DFT results

| crystal | symmetry | system | method | remark | result | experiment |
|---|---|---|---|---|---|---|
| cubic La3AlP | Pm-3m | - | PET-MAD-S 1.6 (machine-learned potential) | - | bulk elastic modulus 47 GPa | - |
| tetragonal Pb2FeNbO6 | P4/mmm | - | DFT-PBE | - | ρ_calc 8.391 g/cm3; mean nearest-neighbour distance 2.131 Å; unit-cell parameter a 3.988 Å; lattice constant c 8.203 Å; mean Fe-site bond distance (CN = 6) 2.033 Å | PbNb0.5Fe0.5O3 (alloy, rhombohedral perovskite, R3m): density 8.47 g/cm³ (ceramic, 298 K, X-ray density, X-ray diffraction) |
| tetragonal Mg5S4Te | I-4m2 | - | vdW-DF-cx | - | hole conductivity effective mass (directional harmonic mean) 0.620 m0 | - |
| orthorhombic SrCaC2O6 | Pmc21 | +2.25% equibiaxial strain in (001) | DFT-r2SCAN | - | total energy per atom referenced to zero strain 3.745 meV per atom; mean biaxial stress (tension positive) 2.346 GPa | - |
| K2SiO3 | Cmc21 | - | DFT-r2SCAN | doubtful | hole conductivity effective mass (directional harmonic mean) 4.913 m0 | - |
| tetragonal Fe3MnPtNi | P4mm | -2.25% equibiaxial strain in (001) | DFT-r2SCAN | - | net spin moment 2.1 μ_B/atom | - |
| orthorhombic FePt2Ni | Pmmm | under uniaxial strain of +1.2% in the [001] direction | DFT-PBEsol | - | atomic volume 13 Å^3/atom | - |
| rhombohedral CrMoN2 | R-3m | - | SevenNet-0 (machine-learned potential) | not the ground state | isotropic shear modulus μ (Hill approximation) 54.76 GPa; modulus of elasticity (Hill average) 150.5 GPa; C11 272.4 GPa; C12 159.4 GPa; C13 178.8 GPa; C33 225.0 GPa | - |